Computed values

ωB97M-V/SMD//B3LYP-D4 with no outer waters predicts that aqueous [WO2(C2H2O3)(OH)2]²⁻ (distorted octahedral, singlet, ligand bound by 1 alcohol O and 1 carboxyl O; ligand, in any protonation state: glycolate) has a Wiberg bond order, W to the alcoholic O of the ligand of 0.57, a Wiberg bond index (WBI) for W–O(carboxyl) of 0.25, a Wiberg bond index (WBI) of the W–oxo bond of 1.54 and a W-OH bond order (Wiberg) of 0.65.